{"formula": "Ca4BiTe2Br(1 0 0)", "sg": "I4/mmm", "case": "12.5 Å film", "xc": "r2SCAN meta-GGA", "surface energy [J/m²]": 0.36}
{"formula": "Ir3Co", "sg": "R-3m", "case": "(11-20) surface, 8.0 Å film", "xc": "BEEF-vdW", "remark": "doubtful: it includes the strain energy of another functional's geometry", "surface energy [J/m²]": 2.81}
{"formula": "Sc2ZrO(11-20)", "sg": "P6_3/mmc", "case": "7.9 Å film", "xc": "HSE06 hybrid DFT", "remark": "doubtful: it includes the strain energy of another functional's geometry", "surface energy [J/m²]": 1.41}
{"formula": "Y6BS5", "sg": "C2/m", "case": "(100) surface, 9.4 Å film", "xc": "HISS", "remark": "doubtful: it includes the strain energy of another functional's geometry", "surface energy [J/m²]": 1.29}
{"formula": "Y6Bi5Te(0 1 0)", "sg": "C2/m", "case": "13.2 Å film", "xc": "HISS", "remark": "doubtful: it includes the strain energy of another functional's geometry", "surface energy [J/m²]": 1.12}
{"formula": "InGaSSe(1 0 0)", "sg": "Pmn2_1", "case": "5.8 Å film", "xc": "r2SCAN meta-GGA", "surface energy [J/m²]": 0.61}
{"formula": "Bi2O2S(0 0 1)", "sg": "Pnnm", "case": "7.6 Å film", "xc": "DFT-LDA", "remark": "doubtful: it includes the strain energy of another functional's geometry", "surface energy [J/m²]": 0.75}
{"formula": "Sc6Sn2N", "sg": "Fm-3m", "case": "(111) surface, 20.5 Å film", "xc": "MACE-MPA-0 (machine-learned potential)", "surface energy [J/m²]": 1.06}
{"formula": "Ti2CoGa3(10-10)", "sg": "P6_3/mmc", "case": "4.3 Å film", "xc": "DFT (PBEsol)", "surface energy [J/m²]": 1.70}
{"formula": "Mo3N2(10-11)", "sg": "R-3m", "case": "9.8 Å film", "xc": "DFT (PBEsol)", "surface energy [J/m²]": 2.77}
{"formula": "RbCdInCl6(11-20)", "sg": "P312", "case": "6.7 Å film", "xc": "DFT (PBEsol)", "surface energy [J/m²]": 0.14}
{"formula": "TiNbV(1 1 0)", "sg": "P4/nmm", "case": "4.5 Å film", "xc": "SCAN+rVV10", "remark": "doubtful: it includes the strain energy of another functional's geometry", "surface energy [J/m²]": 2.34}
{"formula": "VPd5Cu4(1 0 1)", "sg": "P4/mmm", "case": "11.8 Å film", "xc": "HSE06 hybrid DFT", "remark": "doubtful: it includes the strain energy of another functional's geometry", "surface energy [J/m²]": 1.71}
{"formula": "Mg4PtSi2(11-20)", "sg": "R-3m", "case": "4.4 Å film", "xc": "r²SCAN+SOC", "remark": "doubtful: it includes the strain energy of another functional's geometry", "surface energy [J/m²]": 0.91}
{"formula": "NbFe4Pt5(1 0 1)", "sg": "P4/mmm", "case": "10.8 Å film", "xc": "MACE-MPA-0 (machine-learned potential)", "surface energy [J/m²]": 2.09}
{"formula": "Nb2Co3Cu(0 1 0)", "sg": "Ama2", "case": "12.3 Å film", "xc": "HSE06 hybrid DFT", "remark": "doubtful: it includes the strain energy of another functional's geometry", "surface energy [J/m²]": 2.28}
{"formula": "TaMo10", "sg": "C2/m", "case": "(110) surface, 8.3 Å film", "xc": "r²SCAN+SOC", "remark": "doubtful: it includes the strain energy of another functional's geometry", "surface energy [J/m²]": 3.34}
{"formula": "Pt5Zn2Al(1 0 0)", "sg": "Pbam", "case": "8.1 Å film", "xc": "r2SCAN meta-GGA", "surface energy [J/m²]": 1.94}
{"formula": "YPtP(11-20)", "sg": "P-6m2", "case": "10.2 Å film", "xc": "WC", "remark": "doubtful: it includes the strain energy of another functional's geometry", "surface energy [J/m²]": 1.57}
{"formula": "Pt2Cu5Ge(1 0 0)", "sg": "Pbam", "case": "7.9 Å film", "xc": "DFT (PBEsol)", "surface energy [J/m²]": 1.83}
{"formula": "TiRuRhZn(1 1 0)", "sg": "P4mm", "case": "6.5 Å film", "xc": "r²SCAN+SOC", "surface energy [J/m²]": 2.26}
{"formula": "Sr3Cu4Al2(1 1 0)", "sg": "C2/m", "case": "8.0 Å film", "xc": "optB88-vdW", "remark": "doubtful: it includes the strain energy of another functional's geometry", "surface energy [J/m²]": 1.10}
{"formula": "Mg2Cd2Se3Te", "sg": "R3m", "case": "(11-20) surface, 10.8 Å film", "xc": "DFT (PBEsol)", "surface energy [J/m²]": 0.36}
{"formula": "SrIrCuZn(11-20)", "sg": "R3m", "case": "8.6 Å film", "xc": "mBEEF", "remark": "doubtful: it includes the strain energy of another functional's geometry", "surface energy [J/m²]": 1.06}
{"formula": "Au8Ag3Ga2(1 1 0)", "sg": "Cmmm", "case": "13.9 Å film", "xc": "r2SCAN meta-GGA", "surface energy [J/m²]": 0.77}
{"formula": "VCo3", "sg": "P63/mmc", "case": "(0001) surface, 18.0 Å film", "xc": "MEAM (force field)", "surface energy [J/m²]": 2.12}
{"formula": "Nb2Cu(1 0 1)", "sg": "I4/mcm", "case": "9.5 Å film", "xc": "HSE06 hybrid DFT", "remark": "doubtful: it includes the strain energy of another functional's geometry", "surface energy [J/m²]": 2.35}
{"formula": "TaRh2(0 0 1)", "sg": "Cmcm", "case": "3.9 Å film", "xc": "HISS", "remark": "doubtful: it includes the strain energy of another functional's geometry", "surface energy [J/m²]": 2.77}
{"formula": "SrMnSi(1 0 0)", "sg": "P4/nmm", "case": "7.9 Å film", "xc": "r2SCAN meta-GGA", "remark": "doubtful: it includes the strain energy of another functional's geometry", "surface energy [J/m²]": 1.16}
{"formula": "TiAu2", "sg": "I4/mmm", "case": "(101) surface, 6.3 Å film", "xc": "HISS", "remark": "doubtful: it includes the strain energy of another functional's geometry", "surface energy [J/m²]": 1.95}
{"formula": "Ti6CoCu(1 0 0)", "sg": "I4/mmm", "case": "10.5 Å film", "xc": "r2SCAN meta-GGA", "surface energy [J/m²]": 1.91}
{"formula": "Ag4Sn2Se5(10-11)", "sg": "R-3m", "case": "3.6 Å film", "xc": "BLYP", "remark": "doubtful: it includes the strain energy of another functional's geometry", "surface energy [J/m²]": 0.13}